hydroxylated monoclinic HfO2(-111) slab carrying 2.3 terminal OH groups, 2.3 bridging OH groups and 2.3 H2O molecules per square nanometer of surface, surface Hf atom (bonded to 6 O, and to O of the adsorbate; 2.0 Å below the adsorbate-free surface's top heavy atom) beside intact adsorbed H2O, coverage 0.76 per nm² by r2SCAN ΔSCF on r2SCAN+rVV10 geometries (remark: its lab check passed, but had no case like this; less sure for a transition metal in a compound) => E_B(Hf 4f7/2) − E_B(substrate Hf 4f7/2) 0.26 eV, initial-state contribution to the substrate-referenced hafnium 4f7/2 binding-energy shift 0.10 eV, final-state (screening) contribution to the Hf 4f7/2 binding energy shift from the substrate line 0.16 eV